DFT results

B2 USb; DFT-LDA; calculated energy band gap: 0.0 eV [experimental value: USb (NaCl type, Fm-3m): band gap 0 eV (metallic, no gap)]
orthorhombic ordered InTe0.5S0.5 in Pmn2_1, (110)-oriented surface, 15.6 Å film; GGA-PBEsol; electron affinity χ: 4.3 eV
tetragonal TaIr2Ga in I4/mmm; r2SCAN meta-GGA; atomic volume: 15 Å^3/atom
cubic TiAu2Al in Fm-3m, (110)-oriented surface, 4.5 Å film; r2SCAN meta-GGA; surface energy γ: 1.3 J/m^2
Mn3Sb, (111)-oriented slab, about 9 Å thick, with Ni for the outermost Mn; r2SCAN meta-GGA; electronic density of states near the Fermi level (within about 0.2 eV): 0.820 states/eV per atom; spin polarization P close to the Fermi level: -17.62 %; maximum spin magnetic moment on a single atom: 3.200 μ_B
beta1-Ni3Si; GGA-PBEsol; bulk modulus: 239 GPa
Ca3Ni4Si4N3 in I4/mmm; GGA-PBEsol; electronic density of states near the Fermi level (within about 0.4 eV): 0.267 states/eV per atom
tetragonal CuInSn in P4/nmm, neutral copper antisite on the tin site, 24-atom cell; OFR2; electronic density of states near the Fermi level (within about 0.4 eV): 0.384 states/eV per atom
monoclinic Ga4Al3N5P2 in Cm, mercury incorporated on the gallium sublattice (site 3 of 4), 1 in 8; ωB97X (remark: doubtful: the cell isn't fully relaxed); calculated widest band gap in the vicinity of the Fermi level: 1.004 eV; calculated occupied-unoccupied gap: 0.000 eV; net spin magnetisation per cell: 0.000 μ_B; maximum spin magnetic moment on a single atom: 0.000 μ_B
orthorhombic ScLiHfSe4 in Imma; GGA-PBEsol; atomic volume: 24 Å^3/atom
monoclinic ordered Sn1.5GeSi0.5C in Pm; PET-OMat-S (machine-learned potential); atomic volume: 22 Å^3/atom
trigonal Sn2Ge9Si in P3m1, aluminum incorporated on the tin sublattice (site 1 of 2), 1 in 8; r2SCAN meta-GGA (remark: doubtful); energy of substitution: -0.3 eV
monoclinic BaSrCa4O6 in C2/m; rigid-ion Morse (force field); aggregate shear-wave velocity VS: 3.446 km s⁻¹; θD from elastic constants: 461.6 K
NiAs-type TiSe in P63/mmc, Mn substituting for Ti, 1 in 18; r2SCAN meta-GGA; energy of substitution: 0.1 eV
tetragonal ScCr2Ga4 in I4/mmm; HSEsol; electronic density of states near the Fermi level (within about 0.2 eV): 0.302 states/eV per atom; spin polarization P close to the Fermi level: -20.16 %; maximum spin magnetic moment on a single atom: 3.348 μ_B
Nb3CN2 in P-6m2, F substituting for N (site 2 of 3), 1 in 16; HSE06 hybrid DFT; electronic density of states near the Fermi level (within about 0.4 eV): 0.257 states/eV per atom
tetragonal Ba4AgIn in P4/mmm, cadmium incorporated on the silver sublattice, 1 in 4; r2SCAN meta-GGA; lattice parameter a: 4.230 Å; unit cell dimension c: 15.71 Å; mean dopant–neighbour distance over the 8 closest atoms: 3.585 Å; relative variation of the volume per atom: 0.904 %
Mg2IrZn2 in C2/c, (001) surface, 9.9 Å film; GGA-PBEsol; surface energy γ: 1.3 J/m^2
monoclinic ordered W0.25Mo0.75STe in Cm, neutral vacancy on the tellurium sublattice (site 1 of 4), 24-atom cell; r2SCAN+rVV10; calculated occupied-unoccupied gap: 0.000 eV
monoclinic SnGeSe2S in P2_1; r2SCAN+rVV10; average nearest-neighbor distance for selenium atoms: 2.361 Å; average nearest-neighbor distance for sulfur atoms: 2.231 Å
orthorhombic CaRu2Ga3 in Cmcm, palladium incorporated on the ruthenium sublattice, 1 in 8; r2SCAN meta-GGA; energy of substitution: -0.9 eV
hexagonal Hf4ZnC2Sb in P-6m2, niobium incorporated on the hafnium sublattice (site 1 of 2), 1 in 16; PET-OMAD-S (machine-learned potential); energy of substitution: 0.6 eV
ScNiP in Pnma; GGA-PBEsol; atomic volume: 14 Å^3/atom
rhombohedral Mg4Ag3Sn in R-3m, (11-20)-oriented surface, 7.1 Å film; GGA-PBEsol; calculated energy band gap: 0.0 eV
SrGeN2 in P21/c, (001) surface, 7.9 Å film; HSE06 hybrid DFT; ionization potential (IP): 3.8 eV
TiGaF5 in C2/c, Sc substituting for Ti, 1 in 4; GGA-PBEsol (remark: doubtful: differences from other cells or methods may come from unequal k-meshes, smearings or other settings); maximum spin magnetic moment on a single atom: 0.209 μ_B
ScAu2Al in Fm-3m, (110) surface, 9.2 Å film; vdW-DF-cx (remark: doubtful: it includes the strain energy of another functional's geometry); surface energy γ: 1.6 J/m^2
tetragonal Sc2Cu2Sn in P4/mbm, (101)-oriented surface, 6.2 Å film; GGA-PBEsol; calculated energy band gap: 0.0 eV
monoclinic HfSeTe in C2/m, neutral hydrogen interstitial, 36-atom cell, from the pure elements; rVV10; defect formation energy: 0.9 eV
C15 LuRh2 in Fd-3m, platinum incorporated on the rhodium sublattice, 1 in 16; mBEEF; electronic density of states near the Fermi level (within about 0.4 eV): 0.699 states/eV per atom
Mg6BiSbN in F-43m; r2SCAN-L; electronic density of states near the Fermi level (within about 0.4 eV): 0.410 states/eV per atom; E_mix (ref. Mg6Bi2N and Mg6Sb2N, both Fm-3m): 3.317 meV/atom
tetragonal Mg3Pt12Ge in P4/mmm, neutral carbon interstitial, 32-atom cell; GGA-PBEsol; maximum host-atom displacement: 0.505 Å